First-principles data

According to r²SCAN+rVV10 with HSE06 band edges, cubic ScPt3(111)/hexagonal LiO(0001) (remark: this method failed a lab check: a barrier's change between two metals on one substrate) has an electron barrier of 3.23 eV and a hole barrier of 1.13 eV. At the r²SCAN with HSE06 band edges level, the Na/ZnTe(110) contact (remark: this method failed a lab check: a barrier's change between two contacts on one III–V crystal; this method failed a lab check: a barrier's change between two nitrides or other such compounds on Si or Ge) shows an electron barrier of 0.47 eV and a hole barrier of 1.49 eV.